First-principles data

1. ordered Si0.5Ge0.25Sn0.25(11-20) surface [No. 160], 6.2-Å-thick slab passivated with hydrogen: MS2 EA 3.2 eV